Calculated properties

Formula  Space group  Case  Method  Result
A15 niobium-tin  Pm-3n  +0.8% uniaxial strain along [001]  GGA-PBEsol  electronic density of states near the Fermi level (within about 0.2 eV) 1.372 states/eV per atom; energy difference ΔE with respect to the unstrained lattice -0.955 meV per atom; σ (uniaxial, tension positive) 0.220 GPa
monoclinic FeAuBi4  P2/m  on the lattice of FeAuSb4  r²SCAN  electronic density of states near the Fermi level (within about 0.2 eV) 0.416 states/eV per atom
cubic TaNb3C4  Pm-3m  -  TPSS  electronic density of states near the Fermi level (within about 0.2 eV) 0.353 states/eV per atom
triclinic Au4Al5  P-1  -  LDA  electronic density of states near the Fermi level (within about 0.2 eV) 0.264 states/eV per atom